DFT results

* ordered Mg0.5Cd0.5Te0.25Se0.75 in C2, #5, Na_{Cd}: r2SCAN+rVV10, against HSE06's band edges acceptor charge transition level referenced to the VBM 0.79 eV, distance of the deepest charge transition level from the closer band edge 0.79 eV, defect emission peak energy 1.15 eV, classical barrier for nonradiative carrier capture 0.75 eV
* ZnMg2S3 in Cc, #9, Ag_{Mg}: r2SCAN, against HSE06's band edges acceptor charge transition level referenced to the VBM 1.58 eV
* ordered CdSe0.75S0.25 in Pmn21, #31, Ag_{Cd}: r2SCAN+rVV10, against HSE06's band edges acceptor charge transition level referenced to the VBM 0.66 eV, distance of the deepest charge transition level from the closer band edge 0.66 eV, defect emission peak energy 0.86 eV, classical barrier for nonradiative carrier capture 0.95 eV
* ordered Sn0.125Ge0.875Te in R3m, #160, K_{Ge}: a hydrogen-like model (on r2SCAN+rVV10's band mass) (remark: a hydrogen-like estimate) acceptor charge transition level referenced to the VBM 0.00 eV, distance of the deepest charge transition level from the closer band edge 0.00 eV
* antiperovskite SnCa3O in Pm-3m, #221, As_{O}: a hydrogen-like model (on r2SCAN's band mass) (remark: a hydrogen-like estimate) acceptor charge transition level referenced to the VBM 0.00 eV, distance of the deepest charge transition level from the closer band edge 0.00 eV
* MgO in Fm-3m, K on Mg's site: r2SCAN, against HSE06's band edges acceptor charge transition level referenced to the VBM 1.41 eV, distance of the deepest charge transition level from the closer band edge 1.41 eV
* GaCdCuS3 in Cm, #8, Mg_{Ga}: r2SCAN, against HSE06's band edges acceptor charge transition level referenced to the VBM 0.53 eV, distance of the deepest charge transition level from the closer band edge 0.53 eV, defect emission peak energy 0.82 eV, classical barrier for nonradiative carrier capture 2.48 eV
* Sm2MgPdO6 in P21/c, Li on Mg's site: r2SCAN, against HSE06's band edges (remark: 4f levels left out) acceptor charge transition level referenced to the VBM 0.42 eV, distance of the deepest charge transition level from the closer band edge 0.42 eV